[r²SCAN+rVV10] (0001) face of beta-Si3N4 carrying 6.0 NH2 and 6.0 NH groups per square nanometer, etch step (*N)2ZrF2 + HF(g) → (*N)ZrF3 + *NH (HF breaking the Zr-N back bond; once the site has reacted with 1 HF; Zr in place of the reacting Si atom; the site also has a dative bond to *NH; the site also has a dative bond to *NH2), supercell cross-section 1.50 nm² (remark: the saddle covers only a later part of the step; the saddle may be that of another motion; charges from the smooth valence density): QTAIM charge of the reacting N atom in the transition state = -2.00 e, QTAIM charge of the reacting Zr atom in the transition state = 2.67 e, QTAIM charge of the reacting F atom in the transition state = -0.75 e, QTAIM charge of the reacting H atom in the transition state = 0.44 e